Q: What does vdW-DF-cx give for Tm3W2O3S4Cl3 in P3 (remark: 4f levels left out)?
A: The theoretical band gap is 1.76 eV.

Q: What does HSE06 give for Sb3O5F3 in P1, No. 1?
A: The theoretical band gap is 4.21 eV.

Task: estimate the HSE06 result for Li8GeO6 in R-3, No. 148.
Answer: theoretical band gap 6.23 eV

Task: estimate the HSE06 result for Bi2K4Rb in R-3m, No. 166.
Answer: theoretical band gap 0.12 eV

Task: estimate the HSE06 result for CdNa4Sb2 in R-3m, No. 166.
Answer: theoretical band gap 1.20 eV

Task: estimate the r2SCAN result for Li2PbF4 in I-42m.
Answer: theoretical band gap 4.05 eV

Task: estimate the GW (G₀W₀@r2SCAN) result for KGeAs in P63mc, No. 186 (start: r²SCAN).
Answer: theoretical band gap 1.13 eV

Q: What does HSE06 give for RbBr3 (rubidium tribromide) in R-3m, No. 166?
A: The theoretical band gap is 3.07 eV.

Task: estimate the HSE06 result for NaN3 (sodium azide) in P63/mmc, No. 194.
Answer: theoretical band gap 5.26 eV

Q: What does r2SCAN give for LaBeSi in I41md?
A: The theoretical band gap is 0.00 eV.

Task: estimate the HSE06 result for LiKO in P4/nmm, No. 129.
Answer: theoretical band gap 5.04 eV

Task: estimate the HSE06 result for Os2Ge3 in Pbcn, No. 60.
Answer: theoretical band gap 1.28 eV

Task: estimate the HSE06 result for SnGeF4 in P21, No. 4.
Answer: theoretical band gap 4.74 eV

Q: What does r2SCAN+rVV10 give for BaMgSn in P4/nmm?
A: The theoretical band gap is 0.00 eV.

Task: estimate the HSE06 result for TiGeO4 in Pmmm.
Answer: theoretical band gap 3.11 eV

Q: What does DD-r2SCANH with spin-orbit coupling give for Sc2WO6 in Pbcn?
A: The theoretical band gap is 4.92 eV.